Computed values

## hcp Cu (P63/mmc), (10-11) surface, 3.9 Å film
PBEsol results
vacuum work function: 4.86 eV
expt.: Cu (Fm-3m): work function 4.6 eV (approximate value)

## Hf<sub>2</sub>WTiC<sub>4</sub> (C2/m), (010) surface plane, film thickness 6.4 Å
PBE results
surface energy: 3.10 J/m^2

## GeSiC (P3m1), (11-20) surface plane, film thickness 10.0 Å
PBE results
mean nearest-neighbor separation: 1.942 angstrom
separation of the film's two opposite outermost atomic planes: 10.86 angstrom
shortest interatomic distance d<sub>min</sub>: 1.818 angstrom

## SrPbZrHfO<sub>6</sub> (I-4)
SevenNet-0 (machine-learned potential) results
remark: doubtful: the cell and its end members may not have kept one structure
E<sub>mix</sub> (ref. Sr<sub>2</sub>ZrHfO<sub>6</sub> and Pb<sub>2</sub>ZrHfO<sub>6</sub>, both I4/m): -2.648 meV/atom

## Rb<sub>2</sub>O<sub>6</sub>IBr (R3m)
r2SCAN results
orientationally averaged electronic relative permittivity ε<sub>r</sub>,∞: 2.969
long-wavelength refractive index n<sub>∞</sub> averaged over polarisation directions: 1.723
signed birefringence (n<sub>ε</sub> − n<sub>ω</sub>): -0.131

## Y4CaCdSe8 (F-43m)
r2SCAN results
remark: doubtful: it includes the strain energy of another functional's geometry
formation energy per atom: -1.98 eV per atom

## InGaAlP<sub>3</sub> (Cm)
PBEsol results
min. optical phonon freq. at Γ (imag. as negative): 79.92 cm-1

## WAl<sub>5</sub> (P6<sub>3</sub>22), (10-10) surface plane, film thickness 8.5 Å
PBE results
surface energy: 2.02 J/m^2

## HfPb2Si3N8 (Pm)
PBE results
mass per unit volume: 6.764 g/cm3
mean nearest-neighbor separation: 1.854 angstrom
cell length a: 8.088 angstrom
b-axis length: 3.197 angstrom
lattice parameter c: 8.493 angstrom
interaxial angle β in the conventional cell: 118.1 °

## WMo<sub>3</sub>S<sub>8</sub> (P-6m2), S-site Br (BrS) (site 4 of 4), 1 out of 24
PBE results
remark: doubtful
total spin magnetic moment of the cell: 0.000 Bohr magnetons
largest local spin magnetic moment μ<sub>spin</sub>: 0.000 Bohr magnetons

## Bi<sub>3</sub>SbSe<sub>3</sub>Te<sub>3</sub> (Cm)
PET-OMAD-S (machine-learned potential) results
formation energy per atom: -0.27 eV per atom

## Al<sub>2</sub>AsSb (P3m1), neutral As antisite on the Sb site (AsSb) (site 3 of 3), 48-atom cell, μ<sub>i</sub> = μ<sub>i</sub>(pure element)
BLYP+D4 results
remark: doubtful: it includes the strain energy of another functional's geometry
defect formation energy: -0.71 eV

## OsSb2 (Pnnm)
HSE06 results
calculated minimum direct band gap: 1.400 eV

## fluorite-type PtSn<sub>2</sub>, (111) surface plane, film thickness 7.4 Å
PBEsol results
DOS within ~0.2 eV of E<sub>F</sub>: 0.508 states/eV per atom

## CdTiCl6, Hf substituting for Ti in a sheet, 1 in 4
LDA results
electron affinity (EA): 5.99 eV

## Hf<sub>3</sub>SnZr<sub>4</sub>S<sub>16</sub> (C2/m)
PBE+D3(BJ) results
directionally averaged hole effective mass (harmonic mean): 0.630 m_e
E<sub>mix</sub> (ref. HfZrS<sub>4</sub> and SnZrS<sub>4</sub>, both P2/m): 7.655 meV/atom

## Rh (Fm-3m), (111) surface, 19.7 Å film
PBEsol results
vacuum work function: 5.30 eV
expt.: work function 5.2 eV (single crystal, (111) face)

## Ba2TiPbO6 (Fm-3m), Sr substituting for Ba, 1 in 6
PBEsol results
cell length a: 8.234 angstrom
mean dopant-site bond length (CN = 12): 2.886 angstrom
per-atom volume change ΔV/V<sub>0</sub>: -0.825 %

## TiCu, (001) film, about 12 Å thick, with Ni for the outermost Ti
r2SCAN results
calculated band gap: 0.00 eV

## cubic Rb<sub>2</sub>PtI<sub>6</sub>, neutral interstitial I (I<sub>i</sub>), 36-atom simulation cell
r2SCAN results
remark: doubtful: the moment doesn't fit the electron count, so bands are partly filled on this k-mesh
total spin magnetic moment of the cell: 1.404 Bohr magnetons
largest local spin magnetic moment μ<sub>spin</sub>: 0.488 Bohr magnetons

## TiGeSi (F222), (110) surface plane, film thickness 6.3 Å
PBEsol results
mean nearest-neighbor separation: 2.456 angstrom
separation of the film's two opposite outermost atomic planes: 5.934 angstrom
shortest interatomic distance d<sub>min</sub>: 2.407 angstrom

## ZrAg (R-3m), neutral Zr vacancy (VZr), 32-atom simulation cell
r2SCAN results
avg. 1NN radial relaxation around the defect (+ outward, − inward): -0.086 angstrom
maximum host-atom displacement: 0.605 angstrom

## Sn<sub>3</sub>SiC<sub>4</sub> (P-43m)
LDA results
directionally averaged hole effective mass (harmonic mean): 0.499 m_e
Hill shear modulus: 105.7 GPa
E<sub>Hill</sub>: 260.3 GPa
highest phonon frequency at q = 0 for the cell used in the calculation: 703.4 cm-1
E<sub>mix</sub> (ref. SiC and SnC, both F-43m): 59.71 meV/atom
ν<sub>VRH</sub>: 0.231

## Ti<sub>3</sub>CN<sub>2</sub> (P-3m1), neutral C antisite on the N site (CN), 24-atom simulation cell
PBE results
avg. 1NN radial relaxation around the defect (+ outward, − inward): -0.010 angstrom
maximum host-atom displacement: 0.017 angstrom